Relaxed structures from a DFT study of SiH2Cl2 adsorbed on fluorinated rutile GeO2(110), with 5.6 terminal F and 5.6 bridging F per nm²

They can include metastable forms and reference structures, such as a clean host or a free molecule. Learned potentials proposed many of the starting structures, and made any amorphous part.

A slab (Cl2F24Ge48H2O84Si), relaxed in r2SCAN+rVV10 with the first 78 atoms held:
161
Lattice="10.6193 0 0 3.3333 10.0826 0 0 0 34" pbc="T T F"
F 0.001 0 5
F 2.326 1.68 5
F 4.652 3.361 5
F 6.977 5.042 5
F 9.302 6.722 5
F 11.627 8.402 5
F 6.473 0.841 5.663
F 8.798 2.521 5.663
F 11.123 4.201 5.662
F 2.83 5.882 5.662
F 5.155 7.562 5.662
F 7.481 9.243 5.663
Ge 0 0.001 6.717
Ge 2.326 1.681 6.717
Ge 4.651 3.361 6.717
Ge 6.977 5.042 6.717
Ge 9.302 6.722 6.717
Ge 11.627 8.403 6.717
O 8.725 0.173 6.83
O 4.22 1.508 6.831
O 11.05 1.853 6.83
O 6.546 3.189 6.831
O 2.756 3.534 6.83
O 8.871 4.869 6.831
O 5.082 5.214 6.83
O 11.197 6.55 6.83
O 7.407 6.895 6.83
O 2.903 8.23 6.83
O 9.733 8.575 6.83
O 5.228 9.91 6.83
Ge 5.31 0.001 6.934
Ge 7.635 1.681 6.933
Ge 9.961 3.361 6.933
Ge 1.667 5.042 6.933
Ge 3.992 6.722 6.933
Ge 6.318 8.403 6.933
O 6.473 0.841 8.081
O 8.798 2.521 8.082
O 11.123 4.201 8.081
O 2.829 5.882 8.081
O 5.155 7.562 8.081
O 7.48 9.243 8.081
O 0.001 0 8.687
O 2.326 1.681 8.687
O 4.651 3.361 8.687
O 6.977 5.042 8.687
O 9.302 6.722 8.687
O 11.628 8.402 8.687
Ge 1.163 0.841 9.883
Ge 3.489 2.521 9.883
Ge 5.814 4.201 9.883
Ge 8.139 5.882 9.883
Ge 10.465 7.562 9.883
Ge 12.79 9.243 9.883
O 8.341 0.704 9.957
Ge 6.473 0.841 10.008
O 4.604 0.977 9.957
O 10.666 2.385 9.957
Ge 8.798 2.521 10.009
O 6.93 2.657 9.957
O 2.373 4.065 9.957
Ge 11.123 4.201 10.009
O 9.255 4.338 9.958
O 4.698 5.745 9.957
Ge 2.83 5.882 10.008
O 11.581 6.018 9.957
O 7.023 7.426 9.957
Ge 5.155 7.562 10.008
O 3.287 7.699 9.958
O 9.349 9.106 9.957
Ge 7.481 9.243 10.008
O 5.612 9.379 9.957
O 0 0.001 11.112
O 2.326 1.681 11.112
O 4.651 3.361 11.112
O 6.976 5.042 11.112
O 9.302 6.722 11.112
O 11.627 8.403 11.112
O 6.472 0.841 11.885
O 8.798 2.521 11.885
O 11.123 4.201 11.885
O 2.83 5.882 11.885
O 5.155 7.562 11.884
O 7.481 9.243 11.884
Ge 0 0.001 12.988
O 8.751 0.137 13.039
O 4.194 1.545 13.04
Ge 2.326 1.681 12.988
O 11.077 1.817 13.039
O 6.519 3.225 13.04
Ge 4.651 3.361 12.988
O 2.783 3.498 13.039
O 8.845 4.906 13.04
Ge 6.976 5.042 12.988
O 5.108 5.178 13.039
O 11.17 6.586 13.039
Ge 9.302 6.722 12.988
O 7.434 6.858 13.039
O 2.876 8.266 13.039
Ge 11.627 8.403 12.989
O 9.759 8.539 13.038
O 5.202 9.947 13.039
Ge 5.31 0 13.113
Ge 7.635 1.681 13.113
Ge 9.961 3.361 13.113
Ge 1.666 5.042 13.112
Ge 3.992 6.723 13.111
Ge 6.318 8.403 13.112
O 6.473 0.84 14.309
O 8.798 2.521 14.308
O 11.124 4.202 14.309
O 2.829 5.882 14.308
O 5.155 7.562 14.308
O 7.481 9.242 14.308
O -0.001 0.001 14.912
O 2.325 1.682 14.913
O 4.651 3.362 14.914
O 6.976 5.043 14.914
O 9.303 6.723 14.914
O 11.627 8.403 14.913
Ge 1.163 0.841 16.06
Ge 3.488 2.521 16.061
Ge 5.814 4.202 16.061
Ge 8.139 5.882 16.061
Ge 10.465 7.562 16.065
Ge 12.789 9.245 16.061
O 8.367 0.67 16.169
O 4.577 1.013 16.163
O 10.692 2.349 16.166
O 6.904 2.695 16.164
O 2.399 4.029 16.165
O 9.229 4.374 16.165
O 4.725 5.71 16.166
O 11.555 6.054 16.168
O 7.048 7.39 16.166
O 3.26 7.735 16.167
O 9.375 9.071 16.169
O 5.587 9.415 16.163
Ge 6.472 0.841 16.279
Ge 8.798 2.522 16.278
Ge 11.123 4.201 16.279
Ge 2.83 5.882 16.274
Ge 5.155 7.564 16.276
Ge 7.481 9.243 16.278
F 0.009 0.001 17.327
F 2.326 1.681 17.332
F 4.651 3.362 17.332
F 6.976 5.041 17.332
F 9.295 6.719 17.33
F 11.631 8.403 17.326
F 6.463 0.851 17.995
F 8.795 2.527 17.996
F 11.125 4.197 17.996
F 2.836 5.878 17.993
F 5.151 7.564 17.995
F 7.477 9.244 17.995
Cl 10.99 6.913 20.131
H 3.17 7.582 20.067
Cl 12.255 10.009 20.069
Si 12.563 8.089 20.703
H 12.622 8.089 22.174

A slab (Cl2F24Ge48H2O84Si), relaxed in r2SCAN+rVV10 with the first 78 atoms held:
161
Lattice="10.6193 0 0 3.3333 10.0826 0 0 0 34" pbc="T T F"
F 0.001 0 5
F 2.326 1.68 5
F 4.652 3.361 5
F 6.977 5.042 5
F 9.302 6.722 5
F 11.627 8.402 5
F 6.473 0.841 5.663
F 8.798 2.521 5.663
F 11.123 4.201 5.662
F 2.83 5.882 5.662
F 5.155 7.562 5.662
F 7.481 9.243 5.663
Ge 0 0.001 6.717
Ge 2.326 1.681 6.717
Ge 4.651 3.361 6.717
Ge 6.977 5.042 6.717
Ge 9.302 6.722 6.717
Ge 11.627 8.403 6.717
O 8.725 0.173 6.83
O 4.22 1.508 6.831
O 11.05 1.853 6.83
O 6.546 3.189 6.831
O 2.756 3.534 6.83
O 8.871 4.869 6.831
O 5.082 5.214 6.83
O 11.197 6.55 6.83
O 7.407 6.895 6.83
O 2.903 8.23 6.83
O 9.733 8.575 6.83
O 5.228 9.91 6.83
Ge 5.31 0.001 6.934
Ge 7.635 1.681 6.933
Ge 9.961 3.361 6.933
Ge 1.667 5.042 6.933
Ge 3.992 6.722 6.933
Ge 6.318 8.403 6.933
O 6.473 0.841 8.081
O 8.798 2.521 8.082
O 11.123 4.201 8.081
O 2.829 5.882 8.081
O 5.155 7.562 8.081
O 7.48 9.243 8.081
O 0.001 0 8.687
O 2.326 1.681 8.687
O 4.651 3.361 8.687
O 6.977 5.042 8.687
O 9.302 6.722 8.687
O 11.628 8.402 8.687
Ge 1.163 0.841 9.883
Ge 3.489 2.521 9.883
Ge 5.814 4.201 9.883
Ge 8.139 5.882 9.883
Ge 10.465 7.562 9.883
Ge 12.79 9.243 9.883
O 8.341 0.704 9.957
Ge 6.473 0.841 10.008
O 4.604 0.977 9.957
O 10.666 2.385 9.957
Ge 8.798 2.521 10.009
O 6.93 2.657 9.957
O 2.373 4.065 9.957
Ge 11.123 4.201 10.009
O 9.255 4.338 9.958
O 4.698 5.745 9.957
Ge 2.83 5.882 10.008
O 11.581 6.018 9.957
O 7.023 7.426 9.957
Ge 5.155 7.562 10.008
O 3.287 7.699 9.958
O 9.349 9.106 9.957
Ge 7.481 9.243 10.008
O 5.612 9.379 9.957
O 0 0.001 11.112
O 2.326 1.681 11.112
O 4.651 3.361 11.112
O 6.976 5.042 11.112
O 9.302 6.722 11.112
O 11.627 8.403 11.112
O 6.472 0.841 11.884
O 8.797 2.522 11.885
O 11.123 4.202 11.885
O 2.829 5.882 11.885
O 5.155 7.562 11.885
O 7.48 9.243 11.884
Ge -0.001 0.001 12.988
O 8.75 0.137 13.037
O 4.194 1.545 13.04
Ge 2.325 1.681 12.987
O 11.076 1.818 13.038
O 6.519 3.225 13.04
Ge 4.651 3.362 12.988
O 2.783 3.498 13.038
O 8.845 4.905 13.04
Ge 6.976 5.042 12.988
O 5.108 5.178 13.039
O 11.17 6.586 13.04
Ge 9.302 6.723 12.988
O 7.434 6.858 13.039
O 2.876 8.267 13.039
Ge 11.627 8.403 12.989
O 9.759 8.539 13.039
O 5.201 9.947 13.04
Ge 5.31 0.001 13.113
Ge 7.634 1.68 13.111
Ge 9.961 3.362 13.111
Ge 1.667 5.042 13.113
Ge 3.992 6.723 13.113
Ge 6.317 8.403 13.112
O 6.474 0.84 14.309
O 8.799 2.52 14.307
O 11.124 4.201 14.308
O 2.83 5.882 14.309
O 5.155 7.562 14.308
O 7.481 9.242 14.307
O 10.616 0.003 14.913
O 2.323 1.684 14.913
O 4.65 3.364 14.914
O 6.976 5.043 14.914
O 9.301 6.724 14.914
O 11.627 8.406 14.914
Ge 1.163 0.841 16.058
Ge 3.488 2.522 16.061
Ge 5.813 4.204 16.061
Ge 8.138 5.884 16.061
Ge 10.464 7.564 16.061
Ge 12.789 9.244 16.067
O 8.367 0.671 16.174
O 4.577 1.015 16.161
O 10.69 2.35 16.171
O 6.904 2.696 16.163
O 2.397 4.029 16.169
O 9.228 4.375 16.164
O 4.723 5.711 16.167
O 11.553 6.054 16.164
O 7.049 7.391 16.166
O 3.259 7.736 16.165
O 9.374 9.072 16.167
O 5.587 9.416 16.16
Ge 6.471 0.842 16.279
Ge 8.796 2.523 16.269
Ge 11.123 4.203 16.276
Ge 2.829 5.884 16.279
Ge 5.154 7.564 16.278
Ge 7.479 9.244 16.277
F 0.01 0 17.325
F 2.328 1.681 17.33
F 4.652 3.362 17.332
F 6.976 5.042 17.332
F 9.301 6.722 17.332
F 11.622 8.397 17.33
F 6.463 0.852 17.995
F 8.789 2.537 17.993
F 11.116 4.205 17.996
F 2.826 5.882 17.995
F 5.154 7.567 17.994
F 7.477 9.247 17.993
H 11.12 1.753 19.428
Cl 12.361 9.976 20.084
Si 10.144 1.557 20.513
H 9.245 2.701 20.709
Cl 0.564 1.238 22.239

A slab (Cl2F24Ge48H2O84Si), relaxed in r2SCAN+rVV10 with the first 78 atoms held:
161
Lattice="10.6193 0 0 3.3333 10.0826 0 0 0 34" pbc="T T F"
F 0.001 0 5
F 2.326 1.68 5
F 4.652 3.361 5
F 6.977 5.042 5
F 9.302 6.722 5
F 11.627 8.402 5
F 6.473 0.841 5.663
F 8.798 2.521 5.663
F 11.123 4.201 5.662
F 2.83 5.882 5.662
F 5.155 7.562 5.662
F 7.481 9.243 5.663
Ge 0 0.001 6.717
Ge 2.326 1.681 6.717
Ge 4.651 3.361 6.717
Ge 6.977 5.042 6.717
Ge 9.302 6.722 6.717
Ge 11.627 8.403 6.717
O 8.725 0.173 6.83
O 4.22 1.508 6.831
O 11.05 1.853 6.83
O 6.546 3.189 6.831
O 2.756 3.534 6.83
O 8.871 4.869 6.831
O 5.082 5.214 6.83
O 11.197 6.55 6.83
O 7.407 6.895 6.83
O 2.903 8.23 6.83
O 9.733 8.575 6.83
O 5.228 9.91 6.83
Ge 5.31 0.001 6.934
Ge 7.635 1.681 6.933
Ge 9.961 3.361 6.933
Ge 1.667 5.042 6.933
Ge 3.992 6.722 6.933
Ge 6.318 8.403 6.933
O 6.473 0.841 8.081
O 8.798 2.521 8.082
O 11.123 4.201 8.081
O 2.829 5.882 8.081
O 5.155 7.562 8.081
O 7.48 9.243 8.081
O 0.001 0 8.687
O 2.326 1.681 8.687
O 4.651 3.361 8.687
O 6.977 5.042 8.687
O 9.302 6.722 8.687
O 11.628 8.402 8.687
Ge 1.163 0.841 9.883
Ge 3.489 2.521 9.883
Ge 5.814 4.201 9.883
Ge 8.139 5.882 9.883
Ge 10.465 7.562 9.883
Ge 12.79 9.243 9.883
O 8.341 0.704 9.957
Ge 6.473 0.841 10.008
O 4.604 0.977 9.957
O 10.666 2.385 9.957
Ge 8.798 2.521 10.009
O 6.93 2.657 9.957
O 2.373 4.065 9.957
Ge 11.123 4.201 10.009
O 9.255 4.338 9.958
O 4.698 5.745 9.957
Ge 2.83 5.882 10.008
O 11.581 6.018 9.957
O 7.023 7.426 9.957
Ge 5.155 7.562 10.008
O 3.287 7.699 9.958
O 9.349 9.106 9.957
Ge 7.481 9.243 10.008
O 5.612 9.379 9.957
O 0 0.001 11.112
O 2.326 1.681 11.112
O 4.651 3.361 11.112
O 6.976 5.042 11.112
O 9.302 6.722 11.112
O 11.627 8.403 11.112
O 6.473 0.841 11.885
O 8.798 2.521 11.885
O 11.123 4.201 11.884
O 2.829 5.881 11.884
O 5.155 7.562 11.884
O 7.481 9.243 11.884
Ge 0 0 12.988
O 8.751 0.136 13.039
O 4.194 1.545 13.039
Ge 2.326 1.681 12.988
O 11.076 1.817 13.039
O 6.519 3.225 13.039
Ge 4.651 3.361 12.989
O 2.783 3.497 13.039
O 8.844 4.905 13.039
Ge 6.976 5.041 12.988
O 5.108 5.178 13.039
O 11.17 6.586 13.039
Ge 9.302 6.722 12.988
O 7.433 6.858 13.039
O 2.876 8.266 13.038
Ge 11.627 8.402 12.989
O 9.759 8.539 13.039
O 5.202 9.946 13.039
Ge 5.31 0.001 13.112
Ge 7.635 1.681 13.113
Ge 9.96 3.361 13.113
Ge 1.666 5.041 13.112
Ge 3.992 6.722 13.109
Ge 6.319 8.403 13.11
O 6.473 0.841 14.309
O 8.797 2.521 14.309
O 11.122 4.201 14.307
O 2.83 5.882 14.306
O 5.155 7.562 14.305
O 7.481 9.243 14.307
O -0.001 -0.001 14.914
O 2.326 1.68 14.913
O 4.652 3.361 14.915
O 6.975 5.041 14.914
O 9.301 6.722 14.913
O 11.628 8.403 14.915
Ge 1.162 0.841 16.06
Ge 3.488 2.521 16.061
Ge 5.813 4.202 16.065
Ge 8.139 5.881 16.06
Ge 10.464 7.562 16.06
Ge 12.79 9.242 16.065
O 8.367 0.668 16.167
O 4.577 1.012 16.166
O 10.692 2.348 16.164
O 6.903 2.693 16.168
O 2.397 4.027 16.16
O 9.229 4.373 16.164
O 4.724 5.71 16.165
O 11.552 6.054 16.16
O 7.05 7.39 16.161
O 3.261 7.734 16.165
O 9.374 9.07 16.166
O 5.586 9.415 16.161
Ge 6.472 0.84 16.279
Ge 8.798 2.521 16.279
Ge 11.123 4.201 16.276
Ge 2.828 5.881 16.27
Ge 5.155 7.562 16.264
Ge 7.48 9.242 16.275
F 0.003 0.001 17.332
F 2.325 1.68 17.331
F 4.649 3.361 17.333
F 6.978 5.044 17.332
F 9.301 6.722 17.331
F 11.626 8.4 17.333
F 6.471 0.839 17.996
F 8.799 2.521 17.995
F 11.123 4.201 17.993
F 2.82 5.874 17.985
F 5.167 7.571 17.984
F 7.477 9.24 17.994
Cl 4.95 5.337 20.328
Cl 2.963 8.08 20.316
H 5.838 8.072 20.539
Si 4.706 7.255 20.999
H 4.61 7.191 22.468

A slab (Cl2F24Ge48H2O84Si), relaxed in r2SCAN+rVV10 with the first 78 atoms held:
161
Lattice="10.6193 0 0 3.3333 10.0826 0 0 0 34" pbc="T T F"
F 0.001 0 5
F 2.326 1.68 5
F 4.652 3.361 5
F 6.977 5.042 5
F 9.302 6.722 5
F 11.627 8.402 5
F 6.473 0.841 5.663
F 8.798 2.521 5.663
F 11.123 4.201 5.662
F 2.83 5.882 5.662
F 5.155 7.562 5.662
F 7.481 9.243 5.663
Ge 0 0.001 6.717
Ge 2.326 1.681 6.717
Ge 4.651 3.361 6.717
Ge 6.977 5.042 6.717
Ge 9.302 6.722 6.717
Ge 11.627 8.403 6.717
O 8.725 0.173 6.83
O 4.22 1.508 6.831
O 11.05 1.853 6.83
O 6.546 3.189 6.831
O 2.756 3.534 6.83
O 8.871 4.869 6.831
O 5.082 5.214 6.83
O 11.197 6.55 6.83
O 7.407 6.895 6.83
O 2.903 8.23 6.83
O 9.733 8.575 6.83
O 5.228 9.91 6.83
Ge 5.31 0.001 6.934
Ge 7.635 1.681 6.933
Ge 9.961 3.361 6.933
Ge 1.667 5.042 6.933
Ge 3.992 6.722 6.933
Ge 6.318 8.403 6.933
O 6.473 0.841 8.081
O 8.798 2.521 8.082
O 11.123 4.201 8.081
O 2.829 5.882 8.081
O 5.155 7.562 8.081
O 7.48 9.243 8.081
O 0.001 0 8.687
O 2.326 1.681 8.687
O 4.651 3.361 8.687
O 6.977 5.042 8.687
O 9.302 6.722 8.687
O 11.628 8.402 8.687
Ge 1.163 0.841 9.883
Ge 3.489 2.521 9.883
Ge 5.814 4.201 9.883
Ge 8.139 5.882 9.883
Ge 10.465 7.562 9.883
Ge 12.79 9.243 9.883
O 8.341 0.704 9.957
Ge 6.473 0.841 10.008
O 4.604 0.977 9.957
O 10.666 2.385 9.957
Ge 8.798 2.521 10.009
O 6.93 2.657 9.957
O 2.373 4.065 9.957
Ge 11.123 4.201 10.009
O 9.255 4.338 9.958
O 4.698 5.745 9.957
Ge 2.83 5.882 10.008
O 11.581 6.018 9.957
O 7.023 7.426 9.957
Ge 5.155 7.562 10.008
O 3.287 7.699 9.958
O 9.349 9.106 9.957
Ge 7.481 9.243 10.008
O 5.612 9.379 9.957
O 0 0.001 11.112
O 2.326 1.681 11.112
O 4.651 3.361 11.112
O 6.976 5.042 11.112
O 9.302 6.722 11.112
O 11.627 8.403 11.112
O 6.473 0.841 11.884
O 8.798 2.521 11.885
O 11.123 4.202 11.885
O 2.829 5.882 11.885
O 5.154 7.562 11.884
O 7.48 9.243 11.884
Ge 0 0.001 12.988
O 8.751 0.137 13.038
O 4.194 1.545 13.04
Ge 2.325 1.681 12.988
O 11.077 1.817 13.039
O 6.519 3.225 13.04
Ge 4.651 3.362 12.988
O 2.783 3.498 13.039
O 8.844 4.905 13.039
Ge 6.976 5.042 12.989
O 5.108 5.178 13.039
O 11.17 6.586 13.04
Ge 9.301 6.722 12.988
O 7.433 6.859 13.037
O 2.876 8.267 13.04
Ge 11.627 8.403 12.987
O 9.759 8.539 13.038
O 5.202 9.947 13.04
Ge 5.311 0.001 13.111
Ge 7.635 1.681 13.113
Ge 9.96 3.362 13.113
Ge 1.667 5.042 13.113
Ge 3.992 6.722 13.113
Ge 6.317 8.402 13.111
O 6.473 0.84 14.308
O 8.798 2.521 14.309
O 11.123 4.201 14.309
O 2.83 5.881 14.308
O 5.156 7.562 14.308
O 7.481 9.242 14.307
O 10.618 0.003 14.914
O 2.325 1.683 14.914
O 4.65 3.363 14.914
O 6.976 5.044 14.915
O 9.299 6.723 14.913
O 11.626 8.405 14.912
Ge 1.163 0.842 16.062
Ge 3.488 2.523 16.062
Ge 5.813 4.203 16.062
Ge 8.138 5.883 16.067
Ge 10.464 7.563 16.057
Ge 12.79 9.244 16.06
O 8.366 0.669 16.167
O 4.578 1.015 16.162
O 10.692 2.35 16.168
O 6.903 2.693 16.165
O 2.398 4.03 16.167
O 9.228 4.375 16.166
O 4.723 5.711 16.167
O 11.555 6.056 16.161
O 7.049 7.391 16.17
O 3.259 7.736 16.161
O 9.374 9.071 16.167
O 5.585 9.417 16.161
Ge 6.472 0.842 16.277
Ge 8.797 2.522 16.279
Ge 11.123 4.203 16.278
Ge 2.829 5.883 16.277
Ge 5.154 7.564 16.279
Ge 7.479 9.244 16.268
F 0.001 0.001 17.332
F 2.326 1.681 17.332
F 4.651 3.361 17.332
F 6.973 5.038 17.332
F 9.31 6.723 17.328
F 11.629 8.403 17.331
F 6.469 0.841 17.996
F 8.796 2.521 17.996
F 11.122 4.207 17.995
F 2.825 5.888 17.994
F 5.144 7.572 17.994
F 7.473 9.255 17.988
H 9.772 8.549 19.483
Cl 7.656 6.706 20.11
Si 8.898 8.248 20.63
Cl 7.821 9.907 21.11
H 9.66 7.831 21.818

A slab (Cl2F24Ge48H2O84Si), relaxed in r2SCAN+rVV10 with the first 78 atoms held:
161
Lattice="10.6193 0 0 3.3333 10.0826 0 0 0 34" pbc="T T F"
F 0.001 0 5
F 2.326 1.68 5
F 4.652 3.361 5
F 6.977 5.042 5
F 9.302 6.722 5
F 11.627 8.402 5
F 6.473 0.841 5.663
F 8.798 2.521 5.663
F 11.123 4.201 5.662
F 2.83 5.882 5.662
F 5.155 7.562 5.662
F 7.481 9.243 5.663
Ge 0 0.001 6.717
Ge 2.326 1.681 6.717
Ge 4.651 3.361 6.717
Ge 6.977 5.042 6.717
Ge 9.302 6.722 6.717
Ge 11.627 8.403 6.717
O 8.725 0.173 6.83
O 4.22 1.508 6.831
O 11.05 1.853 6.83
O 6.546 3.189 6.831
O 2.756 3.534 6.83
O 8.871 4.869 6.831
O 5.082 5.214 6.83
O 11.197 6.55 6.83
O 7.407 6.895 6.83
O 2.903 8.23 6.83
O 9.733 8.575 6.83
O 5.228 9.91 6.83
Ge 5.31 0.001 6.934
Ge 7.635 1.681 6.933
Ge 9.961 3.361 6.933
Ge 1.667 5.042 6.933
Ge 3.992 6.722 6.933
Ge 6.318 8.403 6.933
O 6.473 0.841 8.081
O 8.798 2.521 8.082
O 11.123 4.201 8.081
O 2.829 5.882 8.081
O 5.155 7.562 8.081
O 7.48 9.243 8.081
O 0.001 0 8.687
O 2.326 1.681 8.687
O 4.651 3.361 8.687
O 6.977 5.042 8.687
O 9.302 6.722 8.687
O 11.628 8.402 8.687
Ge 1.163 0.841 9.883
Ge 3.489 2.521 9.883
Ge 5.814 4.201 9.883
Ge 8.139 5.882 9.883
Ge 10.465 7.562 9.883
Ge 12.79 9.243 9.883
O 8.341 0.704 9.957
Ge 6.473 0.841 10.008
O 4.604 0.977 9.957
O 10.666 2.385 9.957
Ge 8.798 2.521 10.009
O 6.93 2.657 9.957
O 2.373 4.065 9.957
Ge 11.123 4.201 10.009
O 9.255 4.338 9.958
O 4.698 5.745 9.957
Ge 2.83 5.882 10.008
O 11.581 6.018 9.957
O 7.023 7.426 9.957
Ge 5.155 7.562 10.008
O 3.287 7.699 9.958
O 9.349 9.106 9.957
Ge 7.481 9.243 10.008
O 5.612 9.379 9.957
O 0 0.001 11.112
O 2.326 1.681 11.112
O 4.651 3.361 11.112
O 6.976 5.042 11.112
O 9.302 6.722 11.112
O 11.627 8.403 11.112
O 6.458 0.83 11.893
O 8.793 2.517 11.883
O 11.129 4.205 11.884
O 2.835 5.885 11.89
O 5.165 7.569 11.898
O 7.48 9.242 11.909
Ge 0.001 0 12.989
Ge 2.325 1.679 12.991
Ge 4.653 3.361 12.99
Ge 6.976 5.042 12.989
Ge 9.3 6.722 12.991
Ge 11.628 8.404 12.99
O 8.75 0.142 13.063
O 4.192 1.546 13.082
Ge 7.611 1.663 13.079
O 11.071 1.823 13.061
O 6.524 3.222 13.064
Ge 9.97 3.368 13.065
O 2.778 3.503 13.071
O 8.848 4.898 13.062
Ge 1.667 5.042 13.094
O 5.11 5.179 13.071
O 11.174 6.58 13.071
Ge 4.01 6.735 13.095
O 7.434 6.854 13.08
O 2.878 8.267 13.071
Ge 6.321 8.405 13.14
O 9.76 8.537 13.081
O 5.198 9.948 13.08
Ge 8.637 10.078 13.144
O 8.804 2.524 14.282
O 11.108 4.191 14.336
O 2.834 5.886 14.303
O 6.491 0.853 14.352
O 5.144 7.554 14.354
O 7.479 9.24 14.356
O 10.605 0.017 14.973
O 2.3 1.701 14.963
O 4.664 3.362 14.96
O 6.987 5.024 14.972
O 9.312 6.691 14.963
O 11.631 8.416 14.959
Ge 1.177 0.82 16.125
Ge 3.503 2.504 16.095
Ge 8.796 2.519 16.082
Ge 5.809 4.207 16.125
Ge 8.124 5.901 16.125
Ge 10.452 7.582 16.094
Ge 12.794 9.237 16.126
O 4.588 1.008 16.219
O 2.401 4.046 16.22
Ge 2.829 5.881 16.153
O 11.572 6.051 16.223
O 7.04 7.394 16.231
O 9.373 9.082 16.224
O 5.587 9.405 16.23
O 8.389 0.705 16.314
Ge 6.468 0.839 16.347
O 6.946 2.704 16.307
Ge 11.126 4.203 16.266
O 4.681 5.704 16.282
Ge 5.157 7.564 16.338
O 3.242 7.696 16.283
Ge 7.481 9.244 16.321
O 10.663 2.361 16.362
O 9.231 4.341 16.362
F 2.346 1.699 17.403
F 4.636 3.345 17.404
F 6.954 5.062 17.419
F 9.324 6.73 17.401
F 11.605 8.389 17.4
F 3.35 10.058 17.418
F 7.481 9.248 18.048
F 6.481 0.864 18.077
F 11.306 4.331 18.099
F 5.131 7.545 18.067
F 2.624 5.72 18.193
H 1.807 5.129 18.306
Cl 9.867 8.497 20.216
Cl 13.2 8.47 20.286
H 11.509 6.155 20.493
Si 11.506 7.558 20.923
F 11.485 7.604 22.5

A slab (Cl2F24Ge48H2O84Si), relaxed in r2SCAN+rVV10 with the first 78 atoms held:
161
Lattice="10.6193 0 0 3.3333 10.0826 0 0 0 34" pbc="T T F"
F 0.001 0 5
F 2.326 1.68 5
F 4.652 3.361 5
F 6.977 5.042 5
F 9.302 6.722 5
F 11.627 8.402 5
F 6.473 0.841 5.663
F 8.798 2.521 5.663
F 11.123 4.201 5.662
F 2.83 5.882 5.662
F 5.155 7.562 5.662
F 7.481 9.243 5.663
Ge 0 0.001 6.717
Ge 2.326 1.681 6.717
Ge 4.651 3.361 6.717
Ge 6.977 5.042 6.717
Ge 9.302 6.722 6.717
Ge 11.627 8.403 6.717
O 8.725 0.173 6.83
O 4.22 1.508 6.831
O 11.05 1.853 6.83
O 6.546 3.189 6.831
O 2.756 3.534 6.83
O 8.871 4.869 6.831
O 5.082 5.214 6.83
O 11.197 6.55 6.83
O 7.407 6.895 6.83
O 2.903 8.23 6.83
O 9.733 8.575 6.83
O 5.228 9.91 6.83
Ge 5.31 0.001 6.934
Ge 7.635 1.681 6.933
Ge 9.961 3.361 6.933
Ge 1.667 5.042 6.933
Ge 3.992 6.722 6.933
Ge 6.318 8.403 6.933
O 6.473 0.841 8.081
O 8.798 2.521 8.082
O 11.123 4.201 8.081
O 2.829 5.882 8.081
O 5.155 7.562 8.081
O 7.48 9.243 8.081
O 0.001 0 8.687
O 2.326 1.681 8.687
O 4.651 3.361 8.687
O 6.977 5.042 8.687
O 9.302 6.722 8.687
O 11.628 8.402 8.687
Ge 1.163 0.841 9.883
Ge 3.489 2.521 9.883
Ge 5.814 4.201 9.883
Ge 8.139 5.882 9.883
Ge 10.465 7.562 9.883
Ge 12.79 9.243 9.883
O 8.341 0.704 9.957
Ge 6.473 0.841 10.008
O 4.604 0.977 9.957
O 10.666 2.385 9.957
Ge 8.798 2.521 10.009
O 6.93 2.657 9.957
O 2.373 4.065 9.957
Ge 11.123 4.201 10.009
O 9.255 4.338 9.958
O 4.698 5.745 9.957
Ge 2.83 5.882 10.008
O 11.581 6.018 9.957
O 7.023 7.426 9.957
Ge 5.155 7.562 10.008
O 3.287 7.699 9.958
O 9.349 9.106 9.957
Ge 7.481 9.243 10.008
O 5.612 9.379 9.957
O 0 0.001 11.112
O 2.326 1.681 11.112
O 4.651 3.361 11.112
O 6.976 5.042 11.112
O 9.302 6.722 11.112
O 11.627 8.403 11.112
O 6.476 0.844 11.886
O 8.798 2.522 11.888
O 11.119 4.2 11.887
O 2.828 5.883 11.884
O 5.154 7.564 11.886
O 7.48 9.244 11.883
Ge 0 0.001 12.987
O 8.752 0.135 13.042
O 4.194 1.546 13.038
Ge 2.326 1.682 12.986
O 11.078 1.816 13.042
O 6.517 3.228 13.043
Ge 4.65 3.363 12.987
O 2.782 3.498 13.035
O 8.843 4.909 13.044
Ge 6.975 5.043 12.989
O 5.106 5.18 13.036
O 11.169 6.586 13.038
Ge 9.301 6.724 12.986
O 7.432 6.861 13.037
O 2.876 8.266 13.04
Ge 11.626 8.403 12.986
O 9.759 8.54 13.035
O 5.203 9.947 13.04
Ge 5.311 0.003 13.106
Ge 7.642 1.687 13.125
Ge 9.954 3.357 13.126
Ge 12.284 5.041 13.107
Ge 3.99 6.721 13.111
Ge 6.319 8.404 13.111
O 6.47 0.838 14.307
O 8.798 2.521 14.326
O 11.127 4.203 14.307
O 2.829 5.88 14.309
O 5.156 7.561 14.309
O 7.482 9.243 14.308
O 2.333 1.683 14.912
O 4.639 3.371 14.912
O 6.966 5.053 14.913
O 9.298 6.736 14.912
O 11.625 8.396 14.912
O 3.336 10.08 14.912
Ge 1.165 0.845 16.052
Ge 3.488 2.524 16.063
Ge 5.808 4.203 16.06
Ge 8.139 5.886 16.053
Ge 10.462 7.565 16.063
Ge 12.786 9.243 16.051
O 8.361 0.653 16.162
O 4.58 1.014 16.166
O 10.71 2.349 16.163
O 6.883 2.697 16.159
O 2.394 4.034 16.18
O 9.234 4.394 16.156
O 4.721 5.714 16.182
O 11.552 6.055 16.17
O 7.046 7.394 16.178
O 3.26 7.738 16.165
O 9.373 9.075 16.177
O 5.584 9.418 16.165
Ge 6.471 0.844 16.261
Ge 11.121 4.204 16.261
Ge 2.825 5.885 16.28
Ge 5.153 7.566 16.266
Ge 7.48 9.247 16.276
Ge 8.796 2.525 16.37
F 10.614 0.008 17.332
F 2.333 1.677 17.333
F 4.636 3.354 17.328
F 6.991 5.034 17.325
F 9.304 6.734 17.333
F 11.629 8.395 17.334
H 8.795 2.528 17.885
F 6.512 0.875 17.987
F 11.075 4.177 17.988
F 2.81 5.904 18.001
F 5.142 7.582 17.993
F 7.475 9.26 17.996
F 5.23 4.977 19.429
Cl 7.468 6.713 20.161
Si 5.587 6.053 20.536
H 4.617 7.144 20.53
Cl 5.547 5.101 22.325
